DFT results

hybrid DFT (HSE06) run on monoclinic HfO2, substitutional Pb on the Hf site, spin-polarized, total moment 1 μB at charge state +1 and 0 μB at charge state 0 finished: mass-weighted displacement ΔQ between the charge states (+1/0) = 3.14 amu^½ Å, largest displacement of an atom between the charge states (+1/0) = 0.14 Å
hybrid DFT (HSE06) run on β-Si3N4 (space group P63/m), Bi on Si's site, net spin 0 μB at charge -1 and 1 μB at charge -2 (remark: it has rearranged away from the named sites) finished: mass-weighted displacement ΔQ between the charge states (-1/-2) = 2.93 amu^½ Å, largest displacement of an atom between the charge states (-1/-2) = 0.18 Å
hybrid DFT (HSE06) run on alpha-quartz SiO2 (space group P3221), substitutional P on the O site, M_tot = 1 μ_B at q = +4, M_tot = 0 μ_B at q = +3, metastable state at q = +3 (remark: it has rearranged away from the named sites; one charge is never the lowest (negative U); a lower electronic state was found; an unsure charge correction) finished: mass-weighted displacement ΔQ between the charge states (+4/+3) = 2.38 amu^½ Å, largest displacement of an atom between the charge states (+4/+3) = 0.23 Å
DD-r2SCAN run on diamond cubic Si, H in an interstitial position paired with Au at a substitutional site, spin-polarized, total moment 2 μB at charge state 0 and 1 μB at charge state -1 (remark: the spin is unsure) finished: mass-weighted displacement ΔQ between the charge states (0/-1) = 3.57 amu^½ Å, largest displacement of an atom between the charge states (0/-1) = 0.72 Å
HISS run on 4H-SiC, O in an interstitial position, M_tot = 1 μ_B at q = +1, M_tot = 0 μ_B at q = 0, metastable state at q = 0 finished: mass-weighted displacement ΔQ between the charge states (+1/0) = 3.64 amu^½ Å, largest displacement of an atom between the charge states (+1/0) = 0.46 Å
hybrid DFT (HSE06) run on interstitial H at the interface between SiO2 and Si0.75Ge0.25(001) strained to the Si lattice, on the a-SiO2 side, 5.6 Å from interface 1, bonds: 1 O at charge +1, 1 Si at charge -1 (remark: one site in one model; a metastable level; its depth differs with its charge; this method missed its lab check; includes rebonding) finished: mass-weighted displacement ΔQ between the charge states (0/-1) = 7.1 amu^½ Å
hybrid DFT (HSE06) run on InGaZnO4 (space group P2/m), substitutional Os on the Ga site, cation-ordered cell, M = 2 μB at charge +3, M = 1 μB at charge +2 finished: mass-weighted displacement ΔQ between the charge states (+3/+2) = 2.49 amu^½ Å, largest displacement of an atom between the charge states (+3/+2) = 0.21 Å
DFT (r2SCAN) run on α-Al2O3, C in an interstitial position, spin-polarized, total moment 0 μB at charge state 0 and 1 μB at charge state -1 finished: mass-weighted displacement ΔQ between the charge states (0/-1) = 2.34 amu^½ Å, largest displacement of an atom between the charge states (0/-1) = 0.32 Å
HISS run on wurtzite AlN, vacancy on the Al sublattice paired with substitutional Y on the Al site, M_tot = 2 μ_B at q = -1, M_tot = 1 μ_B at q = -2, metastable state at q = -1 finished: mass-weighted displacement ΔQ between the charge states (-1/-2) = 1.59 amu^½ Å, largest displacement of an atom between the charge states (-1/-2) = 0.12 Å